Calculated properties

Q: What does HSE06-D3(BJ)//r2SCAN+rVV10 give for the reaction SiH3(NSi2H6) → SiH3* + NSi2H6* (dissociative adsorption) on bare monoclinic HfO2(-111) (1.31 nm² cell) (remark: r2SCAN+rVV10 missed its lab check on barriers; a higher saddle may lie on the way)?
A: The activation barrier (from the adsorbed state) is 0.27 eV, the transition-state energy (relative to the separated reactants) is -1.80 eV, the reverse barrier is 0.75 eV and the overall barrier (largest rise from any state to a later one) is 0.27 eV.

Q: What does RPBE//r2SCAN+rVV10 give for the reaction O-H* + SiBr4 → O-SiBr3* + HBr (first ligand exchange) on hydroxylated α-Al₂O₃(0001) with 15.3 bridging OH per nm² (periodic cell with a 1.37 nm² cross section) (remark: r2SCAN+rVV10 missed its lab check on barriers)?
A: The activation barrier (from the adsorbed state) is 1.35 eV, the transition-state energy (relative to the separated reactants) is 1.59 eV and the overall barrier (largest rise from any state to a later one, desorption included) is 1.59 eV.

Task: estimate the HSE06-D3(BJ)//r2SCAN+rVV10 result for the reaction Ge-O-H* + SiH3(NiPr2) → Ge-O-SiH3* + HNiPr2 (next cycle's ligand exchange; following O-H* + GeCl4 → O-GeCl3* + HCl and then O-GeCl3* + H2O → O-GeCl2(OH)* + HCl and then O-GeCl2(OH)* + H2O → O-GeCl(OH)2* + HCl and then O-GeCl(OH)2* + H2O → O-Ge(OH)3* + HCl; the grafted Ge is bonded to one O of the surface) on α-cristobalite SiO2(101) with 4.9 single silanols per nm² (1.63 nm² cell) (remark: r2SCAN+rVV10 missed its lab check on barriers; a higher saddle may lie on the way; the saddle covers only a later part of the step).
Answer: activation barrier (largest rise from a minimum to a saddle) 0.29 eV, transition-state energy (relative to the separated reactants) -0.64 eV and overall barrier (largest rise from any state to a later one, desorption included) 0.67 eV

Q: What does r2SCAN+rVV10 give for the etch step (*Ge)2(*GeH)Ge• + CCl4(g) → (*Ge)2(*GeH)GeCl + CCl3(g) (the dangling bond taking Cl from CCl4) on Ge(100)(2×1) with two H atoms per dimer (one on each Ge) (periodic slab with a lateral area of 1.28 nm²) (remark: this method missed its lab check on barriers; semilocal DFT tends to lower or remove radicals' barriers)?
A: The activation barrier (from the adsorbed state) is 0.01 eV, the transition-state energy (relative to the separated reactants) is -0.31 eV, the reverse barrier (from the adsorbed products) is 0.90 eV and the overall barrier (largest rise from any state to a later one, desorption included) is 0.23 eV.

Task: estimate the rev-vdW-DF2//r2SCAN+rVV10 result for the ligand transfer F* + AlCl(CH3)2 → CH3* + AlFCl(CH3), which hands CH3 to a top Ca atom (originally bonded to 7 F) on CaF₂(111) surface (lateral cell area of 1.52 nm²) (remark: r2SCAN+rVV10 missed its lab check on barriers; a lower path may exist; no saddle was found; the barrier may be largely the molecule's release from another site).
Answer: activation barrier (from the adsorbed state) 2.71 eV

Q: What does r2SCAN+rVV10 give for the reaction WCl5 → WCl4* + Cl* (dissociative adsorption) on unpassivated Pt(111) surface (1.07 nm² slab cell) (remark: this method missed its lab check on barriers; its electronic state is in doubt)?
A: The activation barrier (from the adsorbed state) is 0.24 eV, the transition-state energy (relative to the separated reactants) is -2.71 eV and the reverse barrier is 0.68 eV.

Task: estimate the HSE06-D3(BJ)//r2SCAN+rVV10 result for the etch step *TiCl2 + *O + HF(g) + HF(g) → *TiCl2-F + *O-H + HF(g), where F is shared with Ti (HF splitting its H-F bond over TiCl2 and O, with a second HF as the proton's relay) on rutile TiO₂(110) after chlorination to a terminal Cl density of 2.6/nm² and a bridging Cl density of 2.6/nm² (initial bonds (Å) of one Ti at the site: O 1.83, O 1.84, O 1.96, O 2.01, Cl 2.47, Cl 2.50, cell area (nm²): 1.15) (remark: not checked against measurements; a barrierless path may exist; a higher saddle may lie on the way; includes the strain of a crowded layer; sensitive to the slab's thickness; the barrier may be largely the molecule's release from another site; the saddle covers only a later part of the step).
Answer: activation barrier (from the adsorbed state) 1.75 eV and transition-state energy (relative to the separated reactants) 0.05 eV

Q: What does r2SCAN+rVV10 give for the reaction In(CH3)3(g) → In(CH3)2* + CH3* (dissociative adsorption) at two neighbouring rebonded atoms at a step's foot (bare Si and bare Si) on Si(001)-(2×1) with SB steps having rebonded edges and H passivation away from the reaction site (4.73 nm² slab cell) (remark: this method missed its lab check on barriers; a barrierless path may exist; a lower path may exist)?
A: The activation barrier (from the adsorbed state) is 0.31 eV, the transition-state energy (relative to the separated reactants) is -0.50 eV, the reverse barrier is 2.79 eV and the overall barrier (largest rise from any state to a later one) is 0.31 eV.

Task: estimate the r2SCAN+rVV10 result for the etch step (*Ge)(*Si)Ge(OH)2 + H2O(g) + H2O(g) → (*Si)Ge(OH)3 + *GeH + H2O(g) (H2O breaking the Ge-Ge back bond, with a second H2O as the proton's relay; once the site has reacted with 1 H2O) on Si0.5Ge0.5(100)-(2×1), with one H on each dimer atom (at the Ge that starts bonded to O at 1.79, O at 1.80, Si at 2.40 and Ge at 2.44 Å, whose 2.44 Å bond breaks, 1.22 nm² cell) (remark: this method missed its lab check on barriers; one random arrangement of the alloy).
Answer: activation barrier (from the adsorbed state) 2.17 eV, transition-state energy (relative to the separated reactants) 1.07 eV and reverse barrier (from the adsorbed products) 1.34 eV

Task: estimate the r2SCAN+rVV10 result for the reaction Al(CH3)2* → AlCH3* + CH3* (decomposition of an adsorbed fragment; the group's CH3 moves to a surface Al atom that is three or more bonds from its site, and its Al atom bonds to a surface N atom that is two bonds from its site) at two bonded surface atoms (Al-H and N-Al(CH3)2) on otherwise adsorbate-free AlN(101̄0) (periodic cell with a 1.23 nm² cross section) (remark: this method missed its lab check on barriers).
Answer: activation barrier 0.15 eV and reverse barrier 0.47 eV

Q: What does r2SCAN+rVV10 give for the reaction Al-O + CH3OH → Al-OCH3 + H-O of one molecule with one Al-O bond in vitreous LaAlO₃ (one typical scissile bond of 1.75 Å, first coordination shell of the attacked Al: 4 O, of the leaving O: 2 Al, 2 La at 85°, 121° and 126° from the bond) (remark: barely checked against measurements; a learned potential made the glass; other bonds change too; probably about 0.2 eV too low, to judge by coupled cluster on molecules; the search is unsure in glasses with a metal; includes the molecule's move from another atom, where it may react more easily; the attacked bond doesn't fully break; a higher saddle may lie on the way)?
A: The activation barrier (from the molecule's lowest state beside the bond) is 0.68 eV.

Task: estimate the ωB97M-V//r2SCAN+rVV10 result for the ligand transfer F* + CCl4 → Cl* + CFCl3, which hands Cl to the added Zr atom (originally bonded to 6 F) on β-ZrF₄(100) with one additional formula unit of ZrF₄ (lateral cell area of 1.54 nm²) (remark: r2SCAN+rVV10 missed its lab check on barriers; the saddle may be that of another motion).
Answer: activation barrier (from the adsorbed state) 0.64 eV, transition-state energy (relative to the separated reactants) 0.26 eV, reverse barrier (from the adsorbed products) 0.46 eV and overall barrier (largest rise from any state to a later one, desorption included) 0.65 eV

Task: estimate the rev-vdW-DF2//r2SCAN+rVV10 result for the etch step (*N)2(*NH)GaBr → the surface without it + GaBr(g) (GaBr leaving; once the site has reacted with 1 HBr) on bare GaN(101̄0) slab (periodic slab with a lateral area of 0.99 nm²) (remark: not checked against measurements; a higher saddle may lie on the way; a spin crossing wasn't calculated; it's only for a move to another site; the saddle covers only part of the step; the saddle may be that of another motion).
Answer: activation barrier 3.26 eV, reverse barrier (from the adsorbed products) 0.10 eV and overall barrier (largest rise from any state to a later one, desorption included) 5.95 eV

Q: What does HSE06-D3(BJ)//r2SCAN+rVV10 give for the reaction N-H* + SnCl4 → N-SnCl3* + HCl (first ligand exchange) on β-Si₃N₄(0001) slab with 6.0 NH₂ and 6.0 NH surface sites per nm² (periodic cell with a 1.50 nm² cross section) (remark: r2SCAN+rVV10 missed its lab check on barriers)?
A: The activation barrier (from the adsorbed state) is 1.23 eV, the transition-state energy (relative to the separated reactants) is -0.09 eV, the reverse barrier (from the adsorbed products) is 0.06 eV and the overall barrier (largest rise from any state to a later one, desorption included) is 1.30 eV.

Q: What does RPBE//r2SCAN+rVV10 give for the reaction H(g) + CH3* → CH2* + H2(g) (abstraction by a radical) at a surface Si atom on otherwise H-covered (0001) surface of 4H-SiC (H on an adjacent Si, 0.98 nm² surface cell) (remark: r2SCAN+rVV10 missed its lab check on barriers)?
A: The activation barrier (from the adsorbed state) is 0.28 eV, the transition-state energy (relative to the separated reactants) is 0.37 eV, the reverse barrier (from the adsorbed products) is 0.59 eV and the overall barrier (largest rise from any state to a later one, desorption included) is 0.37 eV.

Task: estimate the ωB97M-V//r2SCAN+rVV10 result for the etch step COF2(g) → COF (on 1 P) + F (on 1 In) (COF2 breaking its C-F bond) on clean (110) surface of InP (lateral cell area of 1.47 nm²) (remark: not checked against measurements; the path starts from an adduct; the saddle covers only a later part of the step).
Answer: activation barrier (from the adsorbed state) 0.08 eV, transition-state energy (relative to the separated reactants) -0.48 eV and overall barrier (largest rise from any state to a later one) 0.08 eV

Q: What does rev-vdW-DF2//r2SCAN+rVV10 give for the ligand transfer F* + AlCl(CH3)2 → Cl* + AlF(CH3)2, which hands Cl to a top Sn atom (originally bonded to 6 F) on SnF4(001) (1.65 nm² cell) (remark: r2SCAN+rVV10 missed its lab check on barriers; a higher saddle may lie on the way)?
A: The activation barrier (from the adsorbed state) is 0.34 eV, the transition-state energy (relative to the separated reactants) is -1.26 eV, the reverse barrier (from the adsorbed products) is 0.31 eV and the overall barrier (largest rise from any state to a later one, desorption included) is 1.02 eV.

Q: What does RPBE//r2SCAN+rVV10 give for the reaction AsH2* → AsH* + H* (decomposition of an adsorbed fragment; the group's H moves to a surface As atom that is three or more bonds from its site) at two bonded surface atoms (Al-AsH2 and As-H) on otherwise adsorbate-free AlAs(110) surface (1.36 nm² slab cell) (remark: r2SCAN+rVV10 missed its lab check on barriers; a lower path may exist)?
A: The activation barrier is 1.47 eV and the reverse barrier is 0.52 eV.

Q: What does r2SCAN+rVV10 give for the reaction Ta(NMe2)5 → Ta(NMe2)4* + NMe2* (dissociative adsorption) on unpassivated Rh(111) surface (0.99 nm² slab cell) (remark: this method missed its lab check on barriers; crowded by its periodic images; r2SCAN+rVV10's magnetism here may be an artefact)?
A: The activation barrier (from the adsorbed state) is 0.08 eV, the transition-state energy (relative to the separated reactants) is -2.34 eV, the reverse barrier is 0.04 eV and the overall barrier (largest rise from any state to a later one) is 0.08 eV.

Task: estimate the ωB97M-V//r2SCAN+rVV10 result for the ligand transfer F* + Al(NMe2)3 → NMe2* + AlF(NMe2)2, which hands NMe2 to a top Li atom (originally bonded to 5 F) on LiF(100) (1.18 nm² cell) (remark: r2SCAN+rVV10 missed its lab check on barriers; a higher saddle may lie on the way; a lower path may exist; a surface atom is also pulled from its site; the saddle may be that of another motion).
Answer: activation barrier (from the adsorbed state) 2.58 eV, transition-state energy (relative to the separated reactants) 1.16 eV and reverse barrier (from the adsorbed products) 0.41 eV

Q: What does r2SCAN+rVV10 give for the reaction N-Ta(NtBu)(NEt2)2* + H → N-Ta(NtBu)(NEt2)* + HNEt2 (ligand's removal by a hydrogen atom; following N-H* + Ta(NtBu)(NEt2)3 → N-Ta(NtBu)(NEt2)2* + HNEt2; the grafted Ta is bonded to one N of the surface) on θ-TaN(0001), with a full layer of NH in the places of the next N (0.89 nm² slab cell) (remark: not checked against measurements)?
A: The activation barrier (from the adsorbed state) is 0.97 eV.

Q: What does HSE06-D3(BJ)//r2SCAN+rVV10 give for the etch step (*Br)2(*PH)GaBr → the surface without it + GaBr3(g) (GaBr3 leaving; once the site has reacted with 3 HBr) on bare GaP(110) (1.25 nm² cell) (remark: not checked against measurements; no saddle was found)?
A: The activation barrier is 1.84 eV.

Q: What does r2SCAN+rVV10 give for the reaction C2H5* + H* → C2H6(g) (recombinative desorption) at an adatom and the nearest rest atom (N-C2H5 and In-H) on otherwise H-terminated InN(0001)-(2×2) with N adatoms (1.30 nm² slab cell) (remark: this method missed its lab check on barriers)?
A: The activation barrier is 3.83 eV and the reverse barrier (from the adsorbed products) is 2.40 eV.

Task: estimate the r2SCAN+rVV10 result for the etch step *OH + *OH → *O + H2O(g) (H2O forming from OH and a neighbouring OH; once the site has reacted with 2 HBr) on clean (111) face of Y₂O₃ in the bixbyite structure (periodic slab with a lateral area of 1.94 nm²) (remark: not checked against measurements; the initial surface may have a lower form; the saddle may be that of another motion).
Answer: activation barrier 2.20 eV and reverse barrier (from the adsorbed products) 0.07 eV